Q: What does PBEsol on HSE06 geometries give for a Sn(Hf)-Si(Hf) pair in monoclinic HfO₂ in P2₁/c, no. 14 (charge +1, spin 1/2, about C1 symmetry, nucleus: Hf with 7 O at 2.02 to 2.28 Å, 2.15 Å from the atom with the most spin)?
A: The spin density integrated over the atom's Voronoi cell is -0.002 electrons.

Q: What does DD-PBE0 on HSE06 geometries give for a H interstitial adjacent to vanadium incorporated on the Si sublattice in 4H-SiC (4H polytype, charge -1, spin 1/2, on the hexagonal site of Si, about Cs symmetry, nucleus: Si with 4 C at 1.85 to 1.89 Å, 3.09 Å from the atom with the most spin, mean of 2 alike) (remark: a mean over unlike nuclei or directions)?
A: The spin density integrated over the atom's Voronoi cell is 0.005 electrons.